Computed values

crystal, system, functional, remark, 2D elastic stiffness constant C11 of the monolayer [N/m], 2D elastic stiffness constant C12 of the monolayer [N/m]
antiparallel bilayer of Bi2Te3 sliding from AbCaB CbAcB to AbCaB AcBaC stacking, "atomic planes listed from the bottom, A/B/C for anions and a/b/c for cations", r2SCAN+rVV10, not checked against measurements, 61.5, 16.1